DFT results

rev-vdW-DF2//r2SCAN+rVV10 predicts that the reaction O-SiI3* + NH3 → O-SiI2(NH2)* + HI (co-reactant's ligand exchange; following O-H* + SiI4 → O-SiI3* + HI; the grafted Si is bonded to one O of the surface) on (101)-oriented alpha-cristobalite SiO₂ with a silanol number of 4.9 OH/nm2 (all single silanols) (simulation box cross-sectional area: 1.63 nm2) (remark: r2SCAN+rVV10 missed its lab check on barriers) has a reaction barrier with respect to the adsorbed initial state of 0.67 eV, an E_TS relative to the separated reactants of -0.04 eV, a reverse barrier from an intermediate of 0.59 eV and a maximum rise in energy from any state to a later one on the full reaction and desorption profile of 0.68 eV.